Computed values

We ran DFT-r2SCAN on the (331) surface plane of Sc2RuPt (space group Fm-3m) and found that its surface energy is 2.04 J/m². We ran r²SCAN+U on the (11-20) surface plane of LiNbO3-type nickel(II) titanate and found that its surface energy is 1.56 J/m².